low-density a-InGaZnO4 model with ρ = 4.75 g·cm⁻³, O atom (neighbours Ga at 1.87 Å (which has 4 O), In at 2.14 Å (5 O), In at 2.20 Å (4 O); 3.39 Å from the defect) at an O vacancy holding one H (charge 0; as H on metal; the missing O was bonded to 1 In, 1 Ga and 1 Zn; nearest metals Zn at 1.7 Å, Ga at 1.9 Å, In at 2.8 Å, Ga at 3.2 Å and Zn at 3.7 Å)
functional: LAK on r²SCAN geometries
remark: not checked against measurements; a learned potential made the glass; it may ionize in a larger cell; this form is never the stable one in HSE06
isotropic ¹⁷O hyperfine coupling: -86.0 MHz
principal ¹⁷O hyperfine value (smallest in size): -79.0 MHz
principal ¹⁷O hyperfine value (middle in size): -80.0 MHz
principal ¹⁷O hyperfine value (largest in size): -99.0 MHz